1. the aqueous cleavage of the Si-N bond of Si(NH2)3-NHCH3 (a cluster model of SiCN) by HF, 3 further explicit waters, etchant at 1 mol/L, associative path: DLPNO-CCSD(T)/CBS//B3LYP-D4 plus ωB97M-V/SMD solvation (remark: this method missed its lab check; the change with temperature is unreliable; ωB97M-V's Si-N barriers are far below those from measured etch rates) log10 of the per-bond transition state theory rate in s⁻¹ at 80 °C in 1 M etchant 9.0
2. amorphous SiO$_2$ with 4.1 OH/nm², reaction [C2H3O2]* + Ru(acac)2(CO)2 → [C2H3O2]Ru(acac)2(CO)* + CO (Ru(acac)2(CO)2 = bis(acetylacetonato)dicarbonylruthenium) at a full inhibitor layer of acetic acid (bound by AcOH + OH* → C2H3O2* + H2O; 3.4 per nm²), less one molecule per cell,, supercell area of 1.45 nm²: optB88-vdW//r2SCAN+rVV10 (remark: not checked against measurements; one patch of a glass that a learned potential made; the separated products may be too high; the slab has a lower form) E(separated products) − E(separated reactants) 0.26 eV
3. wurtzite aluminum nitride [No. 186], C interstitial (C$_\text{i}$), charge +1, spin 1/2, about Cs symmetry, nucleus: N with 1 C at 1.24 Å and 2 Al at 1.91 Å, with the most spin: DFT-HSE06 smallest-magnitude principal value of the ¹⁴N hyperfine tensor -11.1 MHz, ¹⁴N principal hyperfine coupling constant (middle by magnitude) -11.9 MHz, ¹⁴N hyperfine A-tensor eigenvalue with the largest absolute value 63.7 MHz, core-polarization contribution to the ¹⁴N isotropic hyperfine coupling constant -25.3 MHz
4. ZrO2 [Pca21], Cr on Zr's site: DFT-r2SCAN Q$_{Bader}$(Cr), q = +2 2.28 e, Q$_{Bader}$(Cr), q = +1 2.19 e, Q$_{Bader}$(Cr), q = 0 2.07 e, Q$_{Bader}$(Cr), q = -1 1.88 e, Q$_{Bader}$(Cr), q = -2 1.52 e
5. the reaction SiH2N(C(CH3)(NCH(CH3)2))(CH(CH3)2)* → iPr-amd* + SiH2* on Cu(111), iPr-amd: N,N'-diisopropylacetamidinate: harmonic transition-state theory on r2SCAN+rVV10//rev-vdW-DF2 (remark: the same calculation in rev-vdW-DF2 missed its lab check on barriers) log10 of the rate constant of the forward reaction in s⁻¹ at 200 °C 5.9, log10 of the rate constant of the forward reaction in s⁻¹ at 300 °C 6.9, log10 of the rate constant of the forward reaction in s⁻¹ at 400 °C 7.7, base-10 logarithm of the per-site reverse rate constant in s⁻¹ at 300 °C and unit coverages 9.4
6. the reaction Ni(EtCp)* → Ni(cyclo[C(CHCH3)CHCHCHCH])* + H* on Ni-terminated δ-Ni2Si(100) (axes b < a < c): harmonic transition-state theory on RPBE//rev-vdW-DF2 (remark: the barrier may be too low, as DFT didn't follow the whole path) log10 of the rate constant of the forward reaction in s⁻¹ at 200 °C 10.2, log10 of the rate constant of the forward reaction in s⁻¹ at 300 °C 10.7, log10 of the rate constant of the forward reaction in s⁻¹ at 400 °C 11.0, base-10 logarithm of the per-site reverse rate constant in s⁻¹ at 300 °C and unit coverages 9.0
7. Ga$_2$O$_3$ in the amorphous phase, O atom (neighbours Ga at 1.91 Å (which has 4 O), Ga at 1.94 Å (5 O), Ga at 1.96 Å (4 O); 2.39 Å from the defect) at an O vacancy (charge +1; the missing O was bonded to 2 Ga; nearest metals Ga at 1.7 Å, Ga at 1.9 Å, Ga at 3.0 Å, Ga at 3.5 Å and Ga at 3.6 Å): LAK on r2SCAN geometries (remark: a learned potential made the glass; this form is never the stable one in HSE06) atomic s spin population ρ$_s$ in the PAW sphere 0.004 electrons, l = 1 projected spin population in the atom's PAW augmentation sphere 0.073 electrons
8. aqueous oxidation of the Si-Si bond of SiH(OH)-SiH2 in the ring SiH(OH)(SiH2)3 (a cluster model of amorphous silicon) by HO2⁻, extra explicit H2O: 3, etchant: 1 mol/L, reaction type: multistep oxidation: LC-ωPBE-D3(BJ)/SMD//B3LYP-D4 (remark: this method missed its lab check) ΔG of the reactant complex vs. separated reactants (25 °C) -7.4 kJ/mol, ΔG‡(TS1) vs. separated reactants (Si–O formation, 25 °C) 16.3 kJ/mol, Gibbs free energy change for forming the intermediate adduct from the separated reactants at 25 °C -0.3 kJ/mol, relative Gibbs energy of TS2 at 25 °C (forming Si-O, breaking Si-Si and O-O, transferring H, separated reactants = 0) 18.9 kJ/mol, G$_{rel}$ of the product complex (25 °C, reference: infinitely separated reactants) -563.8 kJ/mol
9. HfCl$_4$ at the mono-F-terminated Si(111) surface, one F per topmost Si, coverage 0.87 per nm², reacted: split into HfFCl3 (with F from the surface, on F) and Cl (on Si), 1 Hf-Cl bond opened: rev-vdW-DF2//r2SCAN+rVV10 (remark: not checked against measurements; an idealized termination; other products may be lower) reactive adsorption energy relative to the gas-phase molecule (negative = exothermic) -0.35 eV
10. the gas-phase dissociation SnF2Cl → SnFCl + F: CCSD(T)//ωB97X-D3(BJ) (remark: not checked against measurements) D_0 2.73 eV
11. bare W(110) surface, reaction [C4H9O3P]H* + HfCp2Me2 → [C4H9O3P]Hf(C5H5)2Me* + CH4 (HfCp2Me2 = bis(cyclopentadienyl)dimethylhafnium) at a full inhibitor layer of butylphosphonic acid (bound by BuPO3H2 → PC4H10O3* + ½ H2; 5.4 per nm²), less one molecule per cell,, 1.48 nm² surface unit cell, gas-phase pressure of 10 Pa: transition-state theory on r2SCAN+rVV10 (remark: not checked against measurements; the reference layer relaxed to a lower form; with estimated vibrations) log10 of the rate constant of the reverse reaction in s⁻¹ at 250 °C 8.2, log10 of the reaction probability at 250 °C -19.8
12. the aqueous cleavage of the Si-N bond of Si(OSiH3)(NH2)2-NHSiH3 (a cluster model of silicon oxynitride) by acid hydrolysis with H3O⁺, 3 further explicit waters, etchant at 1 mol/L, associative path: r2SCAN-D4/SMD//B3LYP-D4 (remark: this method missed its lab check; probably overstates the barrier, as another protonated group would leave first; ωB97M-V's Si-N barriers are far below those from measured etch rates) Δ‡G at 25 °C (greatest increase from the reactants or any preceding local minimum) 37.4 kJ/mol, log10 of the per-bond transition state theory rate in s⁻¹ at 25 °C in 1 M etchant 6.2
13. a-InGaZnO$_4$ (low density, 5.53 g/cc), Ga atom (bonded to 4 O; 3.18 Å from the defect) at interstitial H (charge -1; as H on metal; nearest metals Zn at 1.6 Å, Zn at 2.0 Å, Zn at 2.6 Å, Ga at 3.1 Å and Ga at 3.2 Å): LAK on r2SCAN geometries (remark: such values missed their lab check; a learned potential made the glass; usually not the lowest form at this charge) ⁷¹Ga quadrupolar coupling constant C_Q 18.5 MHz
14. (0001)-oriented α-Al$_2$O$_3$ with a hydroxylated surface (15.3 bridging OH sites/nm²), band of the bend of OH bonded to two Al (the highest in wavenumber of 4 such; 6 modes per cell) at the reacting site before the step O-H* + O-MoF5* → (O)2MoF4* + HF (earlier: MoF6 binds at O-H and loses F as HF), simulation cell of 1.4 nm²: rev-vdW-DF2 (remark: not checked against measurements) absolute IR intensity A per cell (E-field perpendicular to the surface) 58 km/mol
15. gas-phase reaction SnH2(OH2) → SnH2 + H2O: a collision-limit estimate on ωB97M-V//PBE0-D3(BJ) (remark: not checked against measurements) log₁₀ of the upper-bound high-pressure-limit rate coefficient in s⁻¹ at 200 °C 10.5, log₁₀ of the upper-bound high-pressure-limit rate coefficient in s⁻¹ at 300 °C 11.4, log₁₀ of the upper-bound high-pressure-limit rate coefficient in s⁻¹ at 400 °C 12.1
16. an extra Y atom in hydrogenated amorphous silicon carbonitride (SiCN:H) with 39% H, charge +2, Fermi level at mid-gap, mean over cells' lowest sites: DD-PBE0 on r2SCAN geometries (remark: not checked against measurements; the glass is a bond-switching model; charge or spin leaves the guest in some cells; the glass settled further in some cells) E$_{sol}$ (ref. free Y atom) -2.73 eV
17. polycrystalline C11b WSi2 interconnect line with a 0.5 nm nonconducting liner, aspect ratio 2, 295 K, diffuse walls, grain length = line width: PBEsol + a Boltzmann-Landauer line model (remark: not checked against measurements; some of the line model's inputs missed their lab checks; the grain boundaries' resistance may depend on the cell; the grain boundaries' resistance may not be converged; another form of a grain boundary would change it) normalized line resistance R/L for a 8 nm trench width 27900 Ω/μm, normalized line resistance R/L for a 10 nm trench width 13600 Ω/μm, normalized line resistance R/L for a 15 nm trench width 3820 Ω/μm, normalized line resistance R/L for a 20 nm trench width 1590 Ω/μm, normalized line resistance R/L for a 50 nm trench width 109 Ω/μm
18. monoclinic hafnia, oxygen vacancies, 3-fold O site, q = +2, 1e20 cm⁻³ defects, no phonon-carrier scattering: PBEsol (partly with r2SCAN force constants) + T-matrix and Boltzmann transport (remark: the same calculation in r2SCAN missed its lab check on dopants that give free carriers; the defect's scattering is probably a little low; the host's anharmonic force constants fit less well than usual; a lower structure may have been missed; this charge state may not be the stable one) defect contribution to the mean phonon scattering rate at 1.5 THz 4.1 ns⁻¹, defect contribution to the mean phonon scattering rate at 2 THz 16 ns⁻¹, defect contribution to the mean phonon scattering rate at 3 THz 58 ns⁻¹, defect contribution to the mean phonon scattering rate at 4 THz 73 ns⁻¹, defect contribution to the mean phonon scattering rate at 6 THz 98 ns⁻¹, defect contribution to the mean phonon scattering rate at 8 THz 120 ns⁻¹
19. an adatom of Br on free-standing monolayer 2H-WSe2: rev-vdW-DF2 (remark: such values missed their lab check) trap level E$_t$ − E$_v$ (1+/0) -0.38 eV, trap depth E$_c$ − E$_t$ (1+/0) 1.98 eV, ε(+1/0) − E$_{vac}$ -5.70 eV, trap level E$_t$ − E$_v$ (0/1-) 0.59 eV, trap depth E$_c$ − E$_t$ (0/1-) 1.01 eV, ε(0/-1) − E$_{vac}$ -4.72 eV
20. pristine Ru(0001), adsorbed product of the step MoO2Cl2 → MoOCl2* + O*, surface concentration Γ = 0.99 nm⁻²: r2SCAN on r2SCAN+rVV10 geometries (remark: the product may have lower forms) post-adsorption work function φ 5.32 eV
21. gaseous SbS2, name: antimony disulfide: ωB97M-V//ωB97X-D3(BJ) S(3p) character of the attached electron's orbital at the anion's equilibrium geometry 86 %, Sb(5p) character of the attached electron's orbital at the anion's equilibrium geometry 6 %, Sb(5s) character of the attached electron's orbital at the anion's equilibrium geometry 5 %, root-mean-square (RMS) radius of the orbital occupied by the extra electron in the geometry-optimized anion 2.0 angstrom
22. P-substituted Σ5 (310)[001] STGB (Ru site) of CsCl-type RuAl, 3.55 at/nm² of solute: DFT-r2SCAN (remark: the solute changed the boundary's structure) nearest-neighbour P–Ru spacing (minimum) 2.26 angstrom, nearest-neighbour P–Al spacing (minimum) 2.27 angstrom, extra boundary-normal displacement of the grains compared with the clean boundary (positive = expansion) 0.15 angstrom
23. silicon carbide (SiC) [No. 186], Si_i at the 90° C-core Shockley partial in the basal plane, 4H polytype, Burgers vector 1/3⟨1-100⟩, line along ⟨11-20⟩, glide plane (0001), core structure: glide set, with the double-period reconstruction, one defect per 12.3 Å of line: HSE06 on r2SCAN geometries (remark: the same calculation in r2SCAN missed its lab check in Si) binding energy to the dislocation (positive = attractive) for a mid-gap Fermi level, charge state +1 at the core and +2 in the bulk 5.33 eV, defect–dislocation binding energy for q = +2, positive for attraction 4.75 eV, defect–dislocation binding energy for q = 0, positive for attraction 6.41 eV
24. NH$_2$/OH/NH-terminated amorphous Si$_2$N$_2$O (1.7, 3.4 and 3.4 groups/nm², respectively), reaction N-H* + Hf(NEtMe)4 → N-Hf(NEtMe)3* + HNEtMe (Hf(NEtMe)4 = tetrakis(ethylmethylamido)hafnium), supercell area of 1.18 nm²: HSE06-D3(BJ)//r2SCAN+rVV10 (remark: r2SCAN+rVV10 missed its lab check on barriers; crowded by its periodic images; its edge-sharing tetrahedra may be unusually reactive; one patch of a glass that a learned potential made; the slab has a lower form) E$_{TS}$ − E$_{IS}$, with the adsorbed state as initial state (IS) 0.40 eV, transition-state energy referenced to the reactants at infinite separation -1.01 eV